DFT results

TASK run on WSTe (space group R3m), at 4 GPa finished: hole effective mass (harmonic mean over directions) = 0.599 m0
PBEsol+D3 run on ordered ZnTe₀.₂₅Se₀.₇₅ (space group P4̄3m), pressurized to 8 GPa finished: hole effective mass (harmonic mean over directions) = 0.218 m0
DFT-r2SCAN run on Al2 Ga1 In3 N6 (space group Cm), biaxially strained by -1.2% in the (001) plane finished: hole effective mass (harmonic mean over directions) = 0.466 m0
DFT-PBE run on Ag3 O4 P1 (space group C2/c), biaxially strained by -1% in the (010) plane finished: hole effective mass (harmonic mean over directions) = 1.561 m0, strain energy E_s = 0.666 meV atom⁻¹, average in-plane stress (tensile positive) = -0.616 GPa
DFT-PBEsol run on ordered Ge₀.₅Si₂.₅N₄ (space group Pm), [010], [001] shear strain component = +6.75% finished: hole effective mass (harmonic mean over directions) = 1.058 m0, strain energy E_s = 13.61 meV atom⁻¹, shear stress component = 5.974 GPa
DFT-PBE run on ordered Ge₀.₂₅Si₀.₇₅O₂ (space group C2/m), +1% biaxial strain parallel to (001), zero out-of-plane strain finished: hole effective mass (harmonic mean over directions) = 1.327 m0
DFT-PBE run on Sc2YAlN4 (space group Cm), on the lattice of Sc2InAlN4 (remark: doubtful: the gap is so narrow that the bands may be inverted) finished: hole effective mass (harmonic mean over directions) = 0.439 m0
DFT-PBE run on C1 F1 K1 O3 Sr1 (space group P6̄m2), +0.75% [0001] uniaxial strain (remark: doubtful) finished: hole effective mass (harmonic mean over directions) = 1.905 m0
GFN1-xTB (tight binding) run on SnSi7C8 (space group R3m) finished: hole effective mass (harmonic mean over directions) = 1.722 m0
DFT-PBE run on ordered GeS₀.₇₅Se₁.₂₅ (space group C2), +2% biaxial strain parallel to (001), zero out-of-plane strain finished: hole effective mass (harmonic mean over directions) = 1.707 m0, strain energy E_s = 2.970 meV atom⁻¹, average in-plane stress (tensile positive) = 0.827 GPa
DFT-PBE run on ordered AlP₀.₂₅As₀.₇₅ (space group Pc) finished: hole effective mass (harmonic mean over directions) = 0.255 m0, relative energy E_rel (reference: I4̄2m ordering) = 0.812 meV atom⁻¹
PBEsol+D3(BJ) run on Al2 Mg1 O6 Si1 (space group P3̄m1), biaxially strained by +3% in the (0001) plane finished: hole effective mass (harmonic mean over directions) = 1.243 m0, strain energy E_s = 20.97 meV atom⁻¹, average in-plane stress (tensile positive) = 10.99 GPa
DFT-PBEsol run on Hf1 O3 Sr1 (space group R3m) (remark: doubtful) finished: hole effective mass (harmonic mean over directions) = 1.229 m0
PBE+D3(BJ) run on ordered WSe₁.₅Te₀.₅ (space group Imm2), biaxially strained by -1.5% in the (010) plane (remark: doubtful) finished: hole effective mass (harmonic mean over directions) = 0.722 m0
rev-vdW-DF2 run on PbZrO3 (space group P4mm), +2% biaxial strain in the (001) plane finished: hole effective mass (harmonic mean over directions) = 0.594 m0
DFT (LDA) run on Sb2 Sn1 Te4, 2D sheet finished: hole effective mass (harmonic mean over directions) = 0.131 m0
DFT-r2SCAN run on theta-Al₂O₃, -4.5% biaxial strain parallel to (001), zero out-of-plane strain finished: hole effective mass (harmonic mean over directions) = 3.861 m0, strain energy E_s = 60.74 meV atom⁻¹, average in-plane stress (tensile positive) = -24.17 GPa
DFT (LDA) run on ordered W₀.₅Mo₀.₅S₁.₇₅Se₀.₂₅ (space group P3m1), biaxially strained by +1% in the (0001) plane finished: hole effective mass (harmonic mean over directions) = 0.796 m0
PBE+D3(BJ) run on ordered In₀.₇₅Ga₀.₂₅P (space group Pmm2), +3% biaxial strain parallel to (001), zero out-of-plane strain finished: hole effective mass (harmonic mean over directions) = 0.108 m0
SCAN run on ordered Sc₁.₅Al₁.₅YN₄ (space group Cm) finished: hole effective mass (harmonic mean over directions) = 1.030 m0
DFT-r2SCAN run on Ba1 Hf1 O6 Pb1 Zr1 (space group Pmm2) finished: hole effective mass (harmonic mean over directions) = 0.634 m0
revPBE run on ordered Hf₀.₅Zr₀.₅O₂ (space group P2₁), biaxially strained by -1.6% in the (100) plane (remark: doubtful) finished: hole effective mass (harmonic mean over directions) = 2.342 m0
DFT-PBEsol run on rutile TiO₂, +3% biaxial strain parallel to (001), zero out-of-plane strain finished: hole effective mass (harmonic mean over directions) = 7.779 m0 [measured: unstrained TiO2 (anatase, I41/amd): hole mass 0.8 m_e (298 K)]
DFT-PBEsol run on ordered W₀.₇₅Mo₀.₂₅O₃ (space group Cm), -1.2% [100] uniaxial strain (remark: doubtful) finished: hole effective mass (harmonic mean over directions) = 1.656 m0